Computed values

amorphous Si<sub>3</sub>N<sub>4</sub> film surface with NH<sub>2</sub> and NH site densities of 4.3 and 4.3 nm⁻², respectively, reaction N-H* + MoCl5 → N-MoCl4* + HCl at a full inhibitor layer of CF3COOH (bound by CF3COOH + NH2* → C2O2F3* + NH3; 3.4 per nm²), A = 1.16 nm² per cell; HSE06-D3(BJ)//r²SCAN+rVV10 (remark: not checked against measurements; its edge-sharing tetrahedra may be unusually reactive; one patch of a glass that a learned potential made; the slab has a lower form); transition-state energy (relative to the separated reactants): 1.53 eV; activation barrier (from the adsorbed state): 2.17 eV; shift of the transition-state energy by the inhibitor (inhibited less uninhibited surface, each at its best site): 2.79 eV; reaction energy (from the separated reactants to the adsorbed products): -0.41 eV; reaction energy (from the separated reactants to the separated products): -0.20 eV
bare W(110), reaction Mo(PhEt)2 → C16H19Mo* + H* (by C-H scission; Mo(PhEt)2 = bis(ethylbenzene)molybdenum) at a full inhibitor layer of aniline (bound by aniline → C6H6N* + ½ H2; 2.0 per nm²), 1.48 nm² cell; rev-vdW-DF2//r²SCAN+rVV10 (remark: not checked against measurements; a structure isn't fully relaxed); transition-state energy (relative to the separated reactants): -0.57 eV; shift of the transition-state energy by the inhibitor (inhibited less uninhibited surface, each at its best site): 2.68 eV; reaction energy (from the separated reactants to the adsorbed products): -1.20 eV
amorphous Al<sub>2</sub>O<sub>3</sub> surface with an OH density of 7.2 nm⁻², reaction [C2H3O2]* + Mo(CO)6 → [C2H3O2]Mo(CO)5* + CO at a full inhibitor layer of acetic acid (bound by AcOH + OH* → C2H3O2* + H2O; 5.4 per nm²), less one molecule per cell,, A = 1.11 nm² per cell; optB88-vdW//r²SCAN+rVV10 (remark: not checked against measurements; one patch of a glass that a learned potential made; the reference layer relaxed to a lower form; the slab has a lower form); transition-state energy (relative to the separated reactants): 0.33 eV; activation barrier (from the adsorbed state): 1.21 eV; reaction energy (from the separated reactants to the adsorbed products): -0.06 eV; reaction energy (from the separated reactants to the separated products): -0.11 eV
amorphous SiO<sub>2</sub> surface with an OH density of 4.1 nm⁻², reaction O-H* + Ta(NMe2)5 → O-Ta(NMe2)4* + HNMe2 (Ta(NMe2)5 = pentakis(dimethylamido)tantalum) at a full inhibitor layer of bis(dimethylamino)dimethylsilane (bound by SiMe2(NMe2)2 + H* → SiC4H12N* + C2H7N; 2.1 per nm²), less one molecule per cell,, A = 1.45 nm² per cell; r²SCAN+rVV10 (remark: not checked against measurements; one patch of a glass that a learned potential made; the reference layer relaxed to a lower form; the slab has a lower form); transition-state energy (relative to the separated reactants): -0.39 eV; activation barrier (from the adsorbed state): 0.46 eV; shift of the transition-state energy by the inhibitor (inhibited less uninhibited surface, each at its best site): 0.83 eV; reaction energy (from the separated reactants to the adsorbed products): -1.09 eV; reaction energy (from the separated reactants to the separated products): -0.52 eV
Si<sub>32</sub>C<sub>16</sub>O<sub>48</sub>H<sub>32</sub> model of organosilicate glass (SiCOH) in which one bridge in four is CH<sub>2</sub>, reaction Si-C + HCl → Si-Cl + H-C of one molecule with one Si-C bond, site selected as typical, Si–C distance 1.86 Å, first shell of 2 O and 2 C for the attacked Si, 2 H and 2 Si for the leaving C, Si–C–neighbor angles 107°, 110°, 115°; r²SCAN+rVV10 (remark: barely checked against measurements; the glass is a bond-switching model; probably about 0.2 eV too low, to judge by coupled cluster on molecules); transition-state energy (relative to the free gas and the empty glass): 1.79 eV; activation barrier (from the molecule's lowest state beside the bond): 1.75 eV
amorphous HfO<sub>2</sub> surface with an OH density of 6.7 nm⁻², reaction [C6H5S]* + HfCl4 → Cl* + [C6H5S]HfCl3 at a full inhibitor layer of benzenethiol (bound by PhSH + OH* → C6H5S* + H2O; 4.2 per nm²), less one molecule per cell,, A = 1.19 nm² per cell; r²SCAN+rVV10 (remark: not checked against measurements; from a constrained structure, not a true saddle; one patch of a glass that a learned potential made; the products lie above the transition state); transition-state energy (relative to the separated reactants): -0.70 eV
bare Mo(110), reaction MoO2Cl2 → MoO2Cl* + Cl* at a full inhibitor layer of pivalic acid (bound by tBuCOOH → C5H9O* + O* + ½ H2; 2.6 per nm²), 1.54 nm² cell; r²SCAN+rVV10 (remark: not checked against measurements; the top may be a constrained point on the way into the layer); transition-state energy (relative to the separated reactants): -0.14 eV
amorphous MoO<sub>3</sub> slab with a surface OH density of 4.1 per nm², modeling the native oxide on molybdenum, reaction Ru(tmm)(CO)3 → Ru(tmm)(CO)2* + CO (Ru(tmm)(CO)3 = tricarbonyl(trimethylenemethane)ruthenium) at a full inhibitor layer of (dimethylamino)trimethylsilane (bound by SiMe3(NMe2) + H* → SiC3H9* + C2H7N; 2.7 per nm²), less one molecule per cell,, A = 1.46 nm² per cell; r²SCAN+rVV10 (remark: not checked against measurements; from a constrained structure, not a true saddle; one patch of a glass that a learned potential made); transition-state energy (relative to the separated reactants): 1.05 eV; shift of the transition-state energy by the inhibitor (inhibited less uninhibited surface, each at its best site): -0.10 eV
low-k organosilicate glass (SiCOH) with a 2:3 CH3:Si ratio (Si<sub>27</sub>C<sub>18</sub>O<sub>45</sub>H<sub>54</sub> supercell), reaction Si-O + NH3 → Si-NH2 + H-O of one molecule with one Si-O bond, one site selected for low final-state energy, d(Si–O) = 1.63 Å, ∠Si–O–Si = 138°, attacked Si with 3 O and 1 C neighbors, leaving O with 2 Si; PBE0-D3(BJ) on r²SCAN+rVV10 geometries (remark: barely checked against measurements; the glass is a bond-switching model; probably about 0.2 eV too low, to judge by coupled cluster on molecules); transition-state energy (relative to the free gas and the empty glass): 1.04 eV; activation barrier (from the molecule's lowest state beside the bond): 0.68 eV
pristine (100) surface of TiN, reaction MoCl5 → MoCl4* + Cl* at a full inhibitor layer of butanal (bound by butanal → C4H7O* + ½ H2; 5.6 per nm²), A = 1.78 nm² per cell; optB88-vdW//r²SCAN+rVV10 (remark: not checked against measurements; from a constrained structure, not a true saddle; the inhibitors move aside, over an unknown barrier; the top may be a constrained point on the way into the layer); transition-state energy (relative to the separated reactants): -0.78 eV; shift of the transition-state energy by the inhibitor (inhibited less uninhibited surface, each at its best site): 4.29 eV
OH-covered wurtzite CoO(0001) (5.7 bridging OH/nm²) as a model for the native oxide on Co, reaction O-H* + HfCl4 → O-HfCl3* + HCl at a full inhibitor layer of aniline (bound by aniline + OH* → C6H6N* + H2O; 3.6 per nm²), A = 1.40 nm² per cell; optB88-vdW//r²SCAN+rVV10 (remark: not checked against measurements; a higher saddle may lie on the way; from a constrained structure, not a true saddle; this method nearly closes the oxide's gap); transition-state energy (relative to the separated reactants): -1.56 eV; activation barrier (from the adsorbed state): 1.00 eV; shift of the transition-state energy by the inhibitor (inhibited less uninhibited surface, each at its best site): 0.71 eV
Ru(0001) (clean surface), reaction [C4H10O3P]H* + Hf(NEtMe)4 → [C4H10O3P]Hf(NEtMe)3* + HNEtMe (Hf(NEtMe)4 = tetrakis(ethylmethylamido)hafnium) at a full inhibitor layer of butylphosphonic acid (bound by BuPO3H2 → PC4H10O3* + ½ H2; 5.7 per nm²), less one molecule per cell,, A = 1.57 nm² per cell; optB88-vdW//r²SCAN+rVV10 (remark: not checked against measurements; a higher saddle may lie on the way; from a constrained structure, not a true saddle; the reference layer relaxed to a lower form); transition-state energy (relative to the separated reactants): 1.11 eV; activation barrier (from the adsorbed state): 2.06 eV
amorphous TiO2 with 4.1 OH per nm², reaction O-H* + TiCl4 → O-TiCl3* + HCl at a full inhibitor layer of aniline (bound by aniline + OH* → C6H6N* + H2O; 2.7 per nm²), less one molecule per cell,, 1.46 nm² cell; rev-vdW-DF2//r²SCAN+rVV10 (remark: not checked against measurements; one patch of a glass that a learned potential made); transition-state energy (relative to the separated reactants): -0.79 eV; activation barrier (from the adsorbed state): 0.84 eV; shift of the transition-state energy by the inhibitor (inhibited less uninhibited surface, each at its best site): 0.01 eV; reaction energy (from the separated reactants to the adsorbed products): -1.03 eV; reaction energy (from the separated reactants to the separated products): -0.70 eV
bare Cu(111), reaction Ru(EtCp)2 → C14H17Ru* + H* (by C-H scission; Ru(EtCp)2 = bis(ethylcyclopentadienyl)ruthenium) at a full inhibitor layer of 1,3-dimethylimidazol-2-ylidene (bound by IMe → C5H7N2* + ½ H2; 3.4 per nm²), less one molecule per cell,, 1.48 nm² cell; r²SCAN+rVV10 (remark: not checked against measurements; an unconfirmed saddle); transition-state energy (relative to the separated reactants): 0.83 eV; activation barrier (from the adsorbed state): 1.71 eV; shift of the transition-state energy by the inhibitor (inhibited less uninhibited surface, each at its best site): 0.87 eV
amorphous Ta2O5 with 4.7 OH per nm², reaction O-[C4H12NSi]* + Hf(NMe2)4 → O-Hf(NMe2)3* + [C4H12NSi]NMe2 (Hf(NMe2)4 = tetrakis(dimethylamido)hafnium) at a full inhibitor layer of bis(dimethylamino)dimethylsilane (bound by SiMe2(NMe2)2 + H* → SiC4H12N* + C2H7N; 3.1 per nm²), less one molecule per cell,, 1.27 nm² cell; HSE06-D3(BJ)//r²SCAN+rVV10 (remark: not checked against measurements; from a constrained structure, not a true saddle; one patch of a glass that a learned potential made; other bonds change too; the slab has a lower form; the true top may be higher); transition-state energy (relative to the separated reactants): 0.60 eV; activation barrier (from the adsorbed state): 1.56 eV
SrTiO<sub>3</sub> glass, reaction Ti-O + H2O → Ti-OH + H-O of one molecule with one Ti-O bond, averaged over 3 representative bonds; r²SCAN+rVV10 (remark: barely checked against measurements; a learned potential made the glass; probably about 0.2 eV too low, to judge by coupled cluster on molecules; the search is unsure in glasses with a metal; at some sites the attacked bond doesn't fully break; at some sites a higher saddle may lie on the way); transition-state energy (relative to the free gas and the empty glass): 0.54 eV
MgSiO<sub>3</sub> glass, reaction Si-O + NH3 → Si-NH2 + H-O of one molecule with one Si-O bond, averaged over 3 representative bonds; rev-vdW-DF2 on r²SCAN+rVV10 geometries (remark: barely checked against measurements; a learned potential made the glass; probably about 0.2 eV too low, to judge by coupled cluster on molecules; the search is unsure in glasses with a metal; at some sites the attacked bond doesn't fully break); transition-state energy (relative to the free gas and the empty glass): 2.67 eV
fluorinated wurtzite ZnO(10-10) with 11.9 F/nm², ligand transfer F* + Zn(C2H5)2 → C2H5* + ZnF(C2H5), which hands C2H5 to a top Zn atom (originally bonded to 4 F and 1 O), surface area of 1.34 nm² per cell; RPBE//r²SCAN+rVV10 (remark: r2SCAN+rVV10 missed its lab check on barriers; other bonds change too; the saddle may be that of another motion; the surface is metastable, as it has a lower form; this method's largest rise lies between other states); transition-state energy (relative to the separated reactants): 0.77 eV; reverse barrier (from an intermediate): -0.02 eV
a-SiCN:H with 39 at.% H (modeled as Si<sub>36</sub>N<sub>22</sub>C<sub>28</sub>H<sub>54</sub>), reaction Si-H + H2O → Si-OH + H2 of one molecule with one Si-H bond, lowest among the bonds of this kind examined; PBE0-D3(BJ) on r²SCAN+rVV10 geometries (remark: barely checked against measurements; the glass is a bond-switching model; probably about 0.2 eV too low, to judge by coupled cluster on molecules); transition-state energy (relative to the free gas and the empty glass): 1.29 eV